Simulation summary

harmonic transition-state theory on RPBE//rev-vdW-DF2 gives SiHBr<sub>2</sub>(a) → SiHBr(a) + Br(a) on the Si-terminated (112) face of the tetragonal polymorph of WSi<sub>2</sub> (remark: no saddle, as the path falls straight to the products) a log10 of the forward rate constant in s⁻¹ (200 °C) of 10.8, a log10 of the forward rate constant in s⁻¹ (300 °C) of 11.1 and a log10 of the forward rate constant in s⁻¹ (400 °C) of 11.3.

HISS predicts that an O vacancy binding two H atoms in amorphous In-Ga-Zn-O (In:Ga:Zn = 1:1:4) (mean over sites) (remark: a learned potential made the glass; not checked against measurements; a larger cell would probably lower r2SCAN's barrier at some sites) has a lowest single-hop barrier (charge 0, from two H on metals to H2) of 1.87 eV.

GGA-PBEsol gives the (312) boundary between twin-related β-Sn grains (remark: not checked against measurements; may depend on the cell's size) a work of separation of 1.00 J/m².

ωB97M-V/SMD//B3LYP-D4 with 12 explicit outer waters gives the aqueous equilibrium [Ga(H2O)6]³⁺ + P2O7⁴⁻ ⇌ [Ga(HP2O7)(OH)(H2O)3]⁻ + 2 H2O (ligand, in any protonation state: pyrophosphate) (remark: this method missed its lab check; the method's mean absolute error on like measurements is 1.8 log units) a log10 of the binding constant at 25 °C of 15.3 and a standard Gibbs energy of reaction at 25 °C of -87.4 kJ/mol.

scalar-relativistic LDA gives a single gas-phase pair of neutral Cr and As atoms (lowest electronic state found, relative to the separate atoms) (remark: not checked against measurements) an interaction energy (2 Å apart) of -2.854 eV and an interaction energy (2.2 Å apart) of -3.083 eV.

ωB97M-V without VV10//ωB97X-D3(BJ) gives gaseous MoCp2(NH2)2 (name: diamidobis(cyclopentadienyl)molybdenum) a dipole moment of 2.63 D.

optB86b-vdW on r2SCAN geometries predicts that Ru on the Hf site (Ru<sub>Hf</sub>) in HfN (Fm-3m) (remark: not checked against measurements) has a solution energy (against bulk Ru and bulk Hf) of 4.46 eV.

HSE predicts that W on the Hf site adjacent to a missing Hf atom (W<sub>Hf</sub>–v<sub>Hf</sub>) in baddeleyite-type HfO<sub>2</sub> (in its lowest form at each charge) (remark: the supercell may bias an open shell's anisotropy; not checked against measurements) has a transition level above the valence band top at a hydrostatic volume change of -1.5% (-2/-3) of 3.984 eV, a transition level above the valence band top at a hydrostatic volume change of +1.5% (-2/-3) of 3.917 eV, a transition level above the valence band top at +2% biaxial strain in the (001) plane (-2/-3) of 3.839 eV, a transition level above the valence band top at -1% strain under uniaxial stress along [100] (-2/-3) of 3.976 eV and a transition level above the valence band top at +1% strain under uniaxial stress along [100] (-2/-3) of 3.905 eV.

RPBE predicts that a single Mo adatom on one layer of pseudomorphic Mo on W(110) (remark: the same calculation in r2SCAN+rVV10 missed its lab check on metal adatoms; the added element's arrangement is assumed) has an adsorption energy from the free atom (negative if bound) of -4.677 eV.

r²SCAN gives Zn on Si's site in Si2N2O (Cmc21) (in its lowest form at each charge) (remark: not checked against measurements) a relaxation volume (charge 0) of 7.9 Å³.

PBE0-D3(BJ) on r2SCAN+rVV10 geometries gives one H2 molecule in amorphous SiOₓ with x = 1.5 (modelled as Si44O66) (at one cell's lowest site, centred 2.94 Å from the nearest atom of the undisturbed glass, closest contact H to O 2.70 Å) (remark: not checked against measurements; the glass is a bond-switching model) a solution energy (from the free gas, negative if bound) of -0.17 eV.

r2SCAN+rVV10 predicts that the reaction Ge (adatom) + Si (top layer) → Ge (top layer) + Si (adatom) (incorporation of an adatom) on 2×1-reconstructed clean Si(001) (2.36 nm² cell) (remark: not checked against measurements) has an incorporation energy (negative if favourable) of 0.02 eV.

transition-state theory on optB88-vdW//r2SCAN+rVV10 (no better than guessing on published processes) predicts that the initial uptake of GeH4 with no inhibitor on bare Si(100), with buckled dimers (p(2×2)) versus amorphous Si2N2O with 1.7 NH2, 3.4 OH and 3.4 NH per nm² (precursor at 10 Pa) (remark: r2SCAN+rVV10 missed its lab check on sticking probabilities; first steps on ideal surfaces, not a film's selectivity; one patch of a glass that a learned potential made; the slab has a lower form; this approach missed its lab check on selectivity; uptake on bare Si may be too low) has a log10 of the uptake rate on bare Si over that on Si2N2O (400 °C) of 9.4, a log10 of the uptake rate on bare Si over that on Si2N2O (500 °C) of 8.3 and a log10 of the uptake rate on bare Si over that on Si2N2O (600 °C) of 6.8.

r2SCAN+rVV10 gives free-standing single layer of 1T-ZrS<sub>2</sub> with one adsorbed sulfur atom (remark: not checked against measurements) a formation energy when neutral (from α-S) of 0.72 eV, a formation energy when neutral (Zr-rich) of 3.32 eV and a formation energy when neutral (S-rich) of 0.72 eV.

r2SCAN + T-matrix and Boltzmann transport gives In on Ga's site in beta-Ga2O3 (C2/m) (octahedral Ga site, neutral, 1e20 defects/cm³) (remark: this method missed its lab check) a mean phonon-defect scattering rate (1.5 THz) of 0.77 ns⁻¹, a mean phonon-defect scattering rate (2 THz) of 3.6 ns⁻¹, a mean phonon-defect scattering rate (3 THz) of 46 ns⁻¹, a mean phonon-defect scattering rate (4 THz) of 43 ns⁻¹ and a mean phonon-defect scattering rate (6 THz) of 34 ns⁻¹.

r2SCAN with HSE06 band edges predicts that a H interstitial (H<sub>i</sub>) in B-Ta<sub>2</sub>O<sub>5</sub> (in the growth that favours it most, with chemical potentials relative to the elements of -0.71 eV for H) (remark: a lower state may be missing; not checked against measurements) has a formation energy with Fermi level at valence band top (charge +1) of -2.53 eV, a formation energy with Fermi level at valence band top (charge -1) of 6.12 eV and a formation energy with Fermi level in mid gap of -0.16 eV.

r2SCAN on r2SCAN+rVV10 geometries gives intact adsorbed acetone on bare Cu(111) (coverage 1.14 per nm²) a work function with the adsorbate of 3.29 eV.

rev-vdW-DF2 gives CH<sub>2</sub>C(C)CCHCHC(C)CCHO* → CCHCHC(C)CCHO* + CH<sub>2</sub>CC* on Ru(0001) (remark: not checked against measurements) a reaction energy (each species adsorbed separately) of -0.25 eV.

r2SCAN+rVV10 predicts that antipolar Hf<sub>0.5</sub>Zr<sub>0.5</sub>O<sub>2</sub>, orthorhombic, SG 61 (Pbca) (clamped to the polar phase's (111) plane at -2% biaxial strain, in its own lowest orientation, one quasi-random Hf16Zr16O64 cell) has a mean Bader charge of Hf of 2.73 e, a mean Bader charge of Zr of 2.69 e and a mean Bader charge of O of -1.35 e.

rev-vdW-DF2 gives the band of the rock of CH3 bonded to C (the lower in wavenumber of 2 such; 2 modes per cell) at the reacting site after the step O-H* + Hf(MeCp)2Me(OMe) → O-Hf(MeCp)2(OMe)* + CH4 on Q³ α-cristobalite SiO<sub>2</sub>(101) surface (4.9 SiOH nm⁻²) (1.6 nm² cell) (remark: not checked against measurements; the product may have lower forms) an infrared intensity (per cell, field normal to the surface) of 0.1 km/mol.

PBE0-D3(BJ)//ωB97X-D3(BJ) gives the gas-phase dissociative electron attachment e⁻ + CH2(SiMe3)2 → (CH3)3SiCHSi(CH3)3⁻ + H (parent molecule: bis(trimethylsilyl)methane) (remark: not checked against measurements) a thermochemical threshold energy at 0 K of 2.67 eV.

HSE06-D3(BJ)//r2SCAN+rVV10 predicts that the reaction SnH4(g) → SnH3* + H* (dissociative adsorption) at the two atoms of one dimer (bare Ge and bare Ge) on otherwise H-terminated Ge(001)-(2×1) (2.56 nm² cell) (remark: r2SCAN+rVV10 missed its lab check on barriers) has an activation barrier (from the adsorbed state) of 0.27 eV, a transition-state energy (relative to the separated reactants) of -0.42 eV, a reverse barrier of 1.76 eV and an overall barrier (largest rise from any state to a later one) of 0.27 eV.

r2SCAN+rVV10 predicts that polar orthorhombic (Pca21) Hf<sub>0.5</sub>Zr<sub>0.5</sub>O<sub>2</sub> with La on 12.5% of the cation sites and Ta on 12.5% of the cation sites (stress-free, one quasi-random Hf12Zr12La4Ta4O64 cell, single domain, axis 1 the long one and 3 along the polarization as counted from fluorite) (remark: not checked against measurements; the polar phase is strongly distorted; uncertain, as one strain is very soft) has a piezoelectric constant d33 of -8.1 pm/V, a piezoelectric constant d31 of -15.1 pm/V, a piezoelectric constant d32 of -1.6 pm/V, a piezoelectric constant d15 of -19.7 pm/V and a piezoelectric constant d24 of 17.6 pm/V.

LAK with a full core hole on r2SCAN geometries gives an O atom (neighbours Ga at 1.84 Å (which has 4 O), In at 2.10 Å (5 O), In at 2.17 Å (5 O)) in amorphous In-Ga-Zn-O (In:Ga:Zn = 2:1:1) (defect-free, quenched sample 1, 1 eV broadening, energy scale calibrated to ZnO's measured peak) (remark: not checked against measurements; a learned potential made the glass) a peak cross-section of the O K-edge absorption (1st of 2 peaks) of 1.09 Mb and a peak cross-section of the O K-edge absorption (2nd of 2 peaks) of 0.65 Mb.

scalar-relativistic r2SCAN gives a single gas-phase pair of neutral Te and Cs atoms (lowest electronic state found) a highest occupied orbital energy (1.4 Å apart) of -1.88 eV, a highest occupied orbital energy (1.5 Å apart) of -2.47 eV, a highest occupied orbital energy (1.6 Å apart) of -2.45 eV, a highest occupied orbital energy (1.8 Å apart) of -2.41 eV, a highest occupied orbital energy (2 Å apart) of -2.52 eV and a highest occupied orbital energy (2.2 Å apart) of -3.23 eV.

r²SCAN predicts that an O atom (bonded to 3 Ga; 3.63 Å from the defect) at an O vacancy (charge +2; the missing O was bonded to 3 In and 1 Ga; nearest metals Ga at 2.1 Å, In at 2.4 Å, In at 2.6 Å, Ga at 3.2 Å and In at 3.3 Å) in a-In-Ga-O (cation ratio In:Ga = 2:1) (remark: not checked against measurements; a learned potential made the glass; without the cell's charged background, about 0.2 eV higher per unit of positive charge; with the core hole its sign may differ) has an initial-state O 1s binding-energy shift (relative to its element's mean in the defect-free film) of 0.52 eV and an initial-state O 1s binding-energy shift (relative to the same atom without the defect) of -0.14 eV.

r2SCAN-D4//ωB97X-D3(BJ) predicts that the gas-phase dissociative ionization e⁻ + VCl3(NHMe) → VCl3 + NHMe⁺ (rearranged) + 2 e⁻ (remark: not checked against measurements) has a thermochemical threshold energy at 0 K of 9.25 eV.

r²SCAN gives a free-standing (100) slab, 1.16 nm thick, of Ir (Fm-3m) (6 atomic layers, with 6.7 Cl atoms/nm² adsorbed in an ordered layer on the top face, 300 K, current along [011]) (remark: not checked against measurements) a ballistic conductance per width of 17.1 G₀/nm, a ballistic conductance per cross-sectional area of 1.15 ×10¹⁵ S/m², a ratio to the bulk's ballistic conductance per area of 0.571, a ratio to the bulk's conductivity (at the same constant relaxation time) of 0.396 and a ratio to the clean film's ballistic conductance (along the same crystal direction) of 0.676.

RPBE//rev-vdW-DF2 gives the reaction step from Al(CH<sub>3</sub>)<sub>3</sub>Cl* and MoCl<sub>4</sub>* to Al(CH<sub>3</sub>)<sub>2</sub>Cl* and Mo(CH<sub>3</sub>)Cl<sub>4</sub>* on the Mo(321) facet (remark: this method puts whole depositions too far uphill) a reaction energy (each species adsorbed separately) of -0.45 eV.

RPBE gives Co (P63/mmc) a lattice constant a of 2.516 Å and a lattice constant c of 4.071 Å.

r2SCAN+rVV10 gives polar orthorhombic (Pca21) Hf0.5Zr0.5O2 with In on 12.5% of the cation sites and compensating vacancies on 3.12% of the O sites (stress-free, one quasi-random Hf14Zr14In4O62 cell, single domain, axis 1 the long one and 3 along the polarization as counted from fluorite) a clamped-ion elastic constant C33 of 432 GPa.

r2SCAN + transition-state theory with r2SCAN vibrations gives a missing Al atom (v<sub>Al</sub>) in Os<sub>2</sub>Al<sub>3</sub> (I4/mmm) (remark: this method missed its lab check on diffusion in compounds; uses lower magnetic states in which it wasn't relaxed) a log10 of the defect's own diffusion coefficient in cm²/s at 300 °C (along c) of -20.7.